* YRhPt in Imma, on the lattice of LaRhPt: DFT (PBEsol) ρ(300 K) 46.4 μΩ cm